Calculated properties

Q: What does HSE06 give for a neutral C interstitial in VNi2Zn [P4/mmm] (32-atom cell, from the pure elements) (remark: doubtful: it includes the strain energy of another functional's geometry)?
A: The E_form is -0.05 eV.

Q: What does HSE06 give for the (11-20) face of La₂CuZnSi₂ [P-6m2] (t_film = 8.3 Å)?
A: The E_vac − E_F is 3.42 eV.

Q: What does HSE06@PBE give for a 2D slab of In₃GaSe₂S₂ [Pm] (1-layer-thick film)?
A: The calculated smallest valence-to-conduction band gap at the same k-point is 2.501 eV.

Q: What does PET-OMat-S (machine-learned potential) give for the (110) face of Ir₃Ni [Pmmm] (t_film = 4.4 Å)?
A: The E_surf is 2.12 J/m2.

Q: What does HSE06 give for a neutral vacant selenium site (next to 3 Sn) in a sheet of TaSn₂Se₆ (supercell size: 27 atoms, reference: pure elements) (remark: doubtful: it includes the strain energy of another functional's geometry)?
A: The E_form is 0.73 eV.

Q: What does PET-OMat-S (machine-learned potential) give for the (010) surface of YScMn2CSi2 [Cm] (9.2 Å film)?
A: The E_surf is 1.94 J/m2.

Q: What does PBEsol give for a neutral vacant gallium site in a sheet of GaBNP (supercell size: 32 atoms, reference: pure elements)?
A: The E_form is 5.48 eV.

Q: What does PBEsol give for Zr6NbRh5 [Immm]?
A: The cell volume per atom is 17.4 Å3/atom.